Crystal; Case; Method; Remark; Result
the reaction Rh(PF3)* → Rh* + PF3* on Rh(100); -; harmonic transition-state theory on r2SCAN+rVV10//rev-vdW-DF2; "the same calculation in rev-vdW-DF2 missed its lab check on barriers; a ligand is bound by another atom than usual; the saddle is mainly another motion than the bond's breaking"; "log10 k_fwd (s⁻¹) at 200 °C 11.9; log10 k_fwd (s⁻¹) at 300 °C 12.0; log10 k_fwd (s⁻¹) at 400 °C 12.0"
reaction Ir(acac)* + O* → Ir(CH3C(O)CHC(CH2)O)* + OH* on Ir(100); acac: acetylacetonate; harmonic transition-state theory on RPBE//rev-vdW-DF2; -; "log10 of the forward rate constant in s⁻¹ at 200 °C, per site at unit coverages 3.8; log10 of the forward rate constant in s⁻¹ at 300 °C, per site at unit coverages 5.3; log10 of the forward rate constant in s⁻¹ at 400 °C, per site at unit coverages 6.4; log10(k_rev/s⁻¹) at 300 °C, per site at unit coverages 1.4"
reaction Ru(tmm)(CO)3* → Ru(CO)3* + tmm* on Ru(10-15) precovered with 8.9 CO per nm²; 1.69 nm² cell, tmm: trimethylenemethane; harmonic transition-state theory on rev-vdW-DF2; "this method missed its lab check on clean surfaces' barriers; an adsorbed state may be short-lived; the saddle has no imaginary mode on a rigid slab; may be too fast, as any rise to the separated fragments isn't counted"; "log10 k_fwd (s⁻¹) at 200 °C 5.5; log10 k_fwd (s⁻¹) at 300 °C 6.9; log10 k_fwd (s⁻¹) at 400 °C 7.8"
the reaction MoOCl3* → MoCl3* + O* on Mo(110) precovered with 3.6 C2H5 per nm²; 1.12 nm² cell; harmonic transition-state theory on r2SCAN+rVV10//rev-vdW-DF2; "the same calculation in rev-vdW-DF2 missed its lab check on clean surfaces' barriers; it may split as it lands; the layer rearranges into a higher form than its reference, and a lower one may exist; only an estimate, as no saddle converged; may be too fast, as any rise to the separated fragments isn't counted"; "log10 k_fwd (s⁻¹) at 200 °C 8.4; log10 k_fwd (s⁻¹) at 300 °C 9.1; log10 k_fwd (s⁻¹) at 400 °C 9.6"
the reaction AlH2(N(CH3)3)* → AlH2* + N(CH3)3* on Al-terminated NiAl(100); -; harmonic transition-state theory on r2SCAN+rVV10//rev-vdW-DF2; "the same calculation in rev-vdW-DF2 missed its lab check on barriers; only an estimate, as no saddle converged"; "log10 k_fwd (s⁻¹) at 200 °C 2.5; log10 k_fwd (s⁻¹) at 300 °C 4.4; log10 k_fwd (s⁻¹) at 400 °C 5.8; log10(k_rev/s⁻¹) at 300 °C, per site at unit coverages 5.2"
the reaction AlH2(iPr-amd)* → AlH2* + iPr-amd* on Al/Cu-terminated θ-CuAl2(101); iPr-amd: N,N'-diisopropylacetamidinate; harmonic transition-state theory on rev-vdW-DF2; this method missed its lab check on barriers; "log10 k_fwd (s⁻¹) at 200 °C 1.5; log10 k_fwd (s⁻¹) at 300 °C 3.4; log10 k_fwd (s⁻¹) at 400 °C 4.7; log10(k_rev/s⁻¹) at 300 °C, per site at unit coverages 4.1; common logarithm of the reaction probability per molecule striking the surface from the gas at 300 °C -4.1"
reaction Al(CH3CH(CH2)CH3)3* → Al(CH3CH(CH2)CH3)2* + CH3CH(CH2)CH3* on Al-terminated RuAl(100) precovered with 1.9 Me-amd per nm²; 1.61 nm² cell, Me-amd: N,N'-dimethylacetamidinate; harmonic transition-state theory on optB88-vdW//rev-vdW-DF2; "the same calculation in rev-vdW-DF2 missed its lab check on clean surfaces' barriers; the barrier may be far too high, as the path may not begin at the reactant's lowest pose; the saddle has no imaginary mode on a rigid slab; may be too fast, as any rise to the separated fragments isn't counted"; "log10 k_fwd (s⁻¹) at 200 °C 7.9; log10 k_fwd (s⁻¹) at 300 °C 8.9; log10 k_fwd (s⁻¹) at 400 °C 9.6"
dissociation of adsorbed Me-amd into CH3NC(CH3)NCH2* and H* on Co/Si-terminated CoSi2(110); Me-amd: N,N'-dimethylacetamidinate; harmonic transition-state theory on rev-vdW-DF2; this method missed its lab check on barriers; "log10 k_fwd (s⁻¹) at 200 °C 3.7; log10 k_fwd (s⁻¹) at 300 °C 5.2; log10 k_fwd (s⁻¹) at 400 °C 6.3; log10(k_rev/s⁻¹) at 300 °C, per site at unit coverages 3.2"
Al(N(CH3)2)2(EtCp)_ads → Al(N(CH3)2)(EtCp)_ads + N(CH3)2_ads on the Al-terminated Ni2Al3 (10-11) surface; -; harmonic transition-state theory on RPBE//rev-vdW-DF2; "an adsorbate's ring lies on the surface, and has nearly left its metal; the barrier may be far too high, as the path may not begin at the reactant's lowest pose"; "log10 k_fwd (s⁻¹) at 200 °C 5.5; log10 k_fwd (s⁻¹) at 300 °C 7.0; log10 k_fwd (s⁻¹) at 400 °C 8.0"
elementary step CH3NH(ad) → CH3(ad) + NH(ad) on HfSi(210) terminated by Si atoms (axis order b < c < a); -; harmonic transition-state theory on optB88-vdW//rev-vdW-DF2; the same calculation in rev-vdW-DF2 missed its lab check on barriers; "log10 k_fwd (s⁻¹) at 200 °C 0.8; log10 k_fwd (s⁻¹) at 300 °C 3.1; log10 k_fwd (s⁻¹) at 400 °C 4.6; log10(k_rev/s⁻¹) at 300 °C, per site at unit coverages -4.2"